Simulation summary

Formula	Space group	System	Theory	Result	measured
monoclinic CaNiN$_{2}$	C2/m	-	DFT (r2SCAN)	ρ 3.70 g/cm3; ΔE vs. competing phases 57 meV per atom; cohesion energy 4.60 eV atom⁻¹; DOS at E$_{F}$ 0.24 per eV per atom	-
monoclinic BiPd$_{2}$ZrS$_{6}$	P2$_{1}$/m	-	r2SCAN+rVV10	ρ 5.44 g/cm3; ΔE vs. competing phases 61 meV per atom; cohesion energy 4.38 eV atom⁻¹; DOS at E$_{F}$ 0.02 per eV per atom	-
cubic YGe$_{3}$N$_{5}$	P2$_{1}$3	-	DFT (r2SCAN)	ρ 5.61 g/cm3; ΔE vs. competing phases 141 meV per atom; cohesion energy 4.83 eV atom⁻¹	-
rhombohedral As$_{6}$F$_{6}$	R$\bar{3}$m	-	r2SCAN+rVV10	ρ 3.88 g/cm3; ΔE vs. competing phases 269 meV per atom; cohesion energy 3.23 eV atom⁻¹	-
Zn2SiO4	I-42d	-	DFT (r2SCAN)	ρ 4.67 g/cm3; ΔE vs. competing phases 16 meV per atom; cohesion energy 4.96 eV atom⁻¹	Zn2SiO4 (willemite, R-3): density = 4 g/cm³
ZrSeS	P21/m	-	r2SCAN+rVV10	ρ 4.59 g/cm3; ΔE vs. competing phases 2 meV per atom; cohesion energy 5.60 eV atom⁻¹	-
NaAgSc2Se4	R-3m	-	DFT (r2SCAN)	ρ 4.95 g/cm3; ΔE vs. competing phases 18 meV per atom; cohesion energy 4.31 eV atom⁻¹	-
BaLaSbO5	P21/c	no spin	DFT (r2SCAN)	ρ 5.41 g/cm3; cohesion energy 5.49 eV atom⁻¹	-
rhombohedral Cs$_{6}$Ba$_{2}$CaI$_{12}$	R$\bar{3}$	-	DFT (r2SCAN)	ρ 4.00 g/cm3; cohesion energy 3.09 eV atom⁻¹	-
La2WO5	Pmmm	-	DFT (r2SCAN)	ρ 7.36 g/cm3; ΔE vs. competing phases 75 meV per atom; cohesion energy 6.91 eV atom⁻¹	-
trigonal InC	P$\bar{3}$m1	-	r2SCAN+rVV10	ρ 5.81 g/cm3; ΔE vs. competing phases 30 meV per atom; cohesion energy 5.15 eV atom⁻¹; DOS at E$_{F}$ 0.21 per eV per atom	-
monoclinic VPt$_{2}$Sb$_{3}$	Pm	-	r2SCAN+rVV10	ρ 10.58 g/cm3; cohesion energy 4.74 eV atom⁻¹; DOS at E$_{F}$ 0.338 per eV per atom	-
monoclinic SrZnGa$_{2}$S$_{5}$	Cm	-	DFT (r2SCAN)	ρ 3.59 g/cm3; ΔE vs. competing phases 47 meV per atom; cohesion energy 3.88 eV atom⁻¹	-
monoclinic MgAl$_{3}$GeN$_{5}$	P2$_{1}$	-	DFT (r2SCAN)	ρ 3.77 g/cm3; ΔE vs. competing phases 8 meV per atom; cohesion energy 5.30 eV atom⁻¹	-
cubic MgPo	F$\bar{4}$3m	-	r2SCAN+rVV10	ρ 5.33 g/cm3; ΔE vs. competing phases -367 meV per atom; cohesion energy 2.86 eV atom⁻¹	MgPo (NiAs type, P63/mmc): density = 6.7 g/cm³ (calculated from lattice parameters)
cubic Cs$_{4}$WS$_{5}$	P2$_{1}$3	-	DFT (r2SCAN)	ρ 3.73 g/cm3; ΔE vs. competing phases 71 meV per atom; cohesion energy 3.70 eV atom⁻¹	-
monoclinic AlHfVO$_{6}$	Pc	-	DFT (r2SCAN)	ρ 6.55 g/cm3; ΔE vs. competing phases 59 meV per atom; cohesion energy 6.63 eV atom⁻¹	-
monoclinic Y$_{4}$Ge	P2$_{1}$/c	-	DFT (r2SCAN)	ρ 4.78 g/cm3; ΔE vs. competing phases 45 meV per atom; cohesion energy 4.52 eV atom⁻¹; DOS at E$_{F}$ 0.59 per eV per atom	-
tetragonal Ta$_{2}$RhZn	P4/nmm	treated as non-magnetic	DFT (r2SCAN)	ρ 13.91 g/cm3; cohesion energy 5.99 eV atom⁻¹; DOS at E$_{F}$ 0.708 per eV per atom	-
Zr3Nb4N8	Cm	-	DFT (r2SCAN)	ρ 7.12 g/cm3; ΔE vs. competing phases 54 meV per atom; cohesion energy 6.91 eV atom⁻¹; DOS at E$_{F}$ 0.04 per eV per atom	-
tetragonal NiBe$_{3}$O	P$\bar{4}$m2	-	DFT (r2SCAN)	ρ 4.18 g/cm3; ΔE vs. competing phases 270 meV per atom; cohesion energy 4.91 eV atom⁻¹; DOS at E$_{F}$ 0.20 per eV per atom	-
rhombohedral Sr$_{2}$SBr$_{2}$	R$\bar{3}$m	-	r2SCAN+rVV10	ρ 3.76 g/cm3; ΔE vs. competing phases 51 meV per atom; cohesion energy 4.38 eV atom⁻¹	-
ThMn4Al8	I4/mmm	-	DFT (r2SCAN)	ρ 5.33 g/cm3; ΔE vs. competing phases -4 meV per atom; cohesion energy 4.01 eV atom⁻¹; DOS at E$_{F}$ 0.44 per eV per atom	-
tetragonal SrNi$_{2}$As$_{2}$	I4/mmm	-	DFT (r2SCAN)	ρ 6.46 g/cm3; ΔE vs. competing phases -10 meV per atom; cohesion energy 4.10 eV atom⁻¹; DOS at E$_{F}$ 0.63 per eV per atom	-